Simulation summary

SrC3Br (P-3m1), spin-orbit: if heavy by phonons alone in r²SCAN, at 300 K => r2SCAN electron-phonon resistivity at room temperature, SOC-corrected where applicable 13.40 μΩ·cm, electron mean free path λ at room temperature (r2SCAN, with any SOC correction) 28.8 nm
Sc₂Zr₃Te₆ (No. 162), (101̄1) surface plane by r²SCAN+rVV10 => work function Φ 3.79 eV
GaSiCN (No. 24) by DFT-r2SCAN => magnetic moment per atom 0.00 μB/atom
K₃NaO (No. 63) by DFT-r2SCAN => magnetic moment per atom 0.00 μB/atom
Sc₆Fe₁₆Ga₇Si (No. 225) by DFT-r2SCAN => orientationally averaged coefficient of linear thermal expansion α_L at room temperature from fully quasiharmonic r²SCAN calculations 9.1 10⁻⁶/K, proportion of the positive part of the thermal expansion coefficient α at room temperature cancelled by phonons with Grüneisen parameter γ < 0, from the r2SCAN functional 14 %, estimated high-temperature thermal pressure coefficient (r2SCAN) 2.98 MPa/K
In₂PbSnBi₂ (No. 187) by DFT-r2SCAN => magnetic moment per atom 0.00 μB/atom
Al₂SeO₆ (No. 150) by DFT-r2SCAN => shear modulus of elasticity 146 GPa, Young modulus 359 GPa
MnPtO4 (P2/m), (20-1) surface by DFT-r2SCAN (remark: may be polar) => surface formation energy 1.52 J/m^2